{"compound": "pyrite-type CdSe₂", "space_group": "Pa3̄, no. 205", "system": "temperature: 300, bands: hse06, doping: 19", "method": "Boltzmann transport with scattering in proportion to the density of states (r2SCAN's bands fitted to HSE06's, with spin-orbit coupling)", "Seebeck coefficient with 10¹⁹ electrons per cm³ at 300 K, with scattering in proportion to the density of states [μV/K]": -309, "Seebeck coefficient with 10¹⁹ holes per cm³ at 300 K, with scattering in proportion to the density of states [μV/K]": 284}
{"compound": "orthorhombic La₃GaO₆", "space_group": "Cmc2₁, no. 36", "system": "temperature: 300, bands: hse06, doping: 19", "method": "Boltzmann transport with scattering in proportion to the density of states (r2SCAN's bands fitted to HSE06's, with spin-orbit coupling)", "Seebeck coefficient with 10¹⁹ electrons per cm³ at 300 K, with scattering in proportion to the density of states [μV/K]": -176, "Seebeck coefficient with 10¹⁹ holes per cm³ at 300 K, with scattering in proportion to the density of states [μV/K]": 471}
{"compound": "CuSbS", "space_group": "Pnma", "system": "temperature: 300, bands: hse06, doping: 19", "method": "Boltzmann transport with scattering in proportion to the density of states (r2SCAN's bands fitted to HSE06's, with spin-orbit coupling)", "Seebeck coefficient with 10¹⁹ electrons per cm³ at 300 K, with scattering in proportion to the density of states [μV/K]": -261, "Seebeck coefficient with 10¹⁹ holes per cm³ at 300 K, with scattering in proportion to the density of states [μV/K]": 145}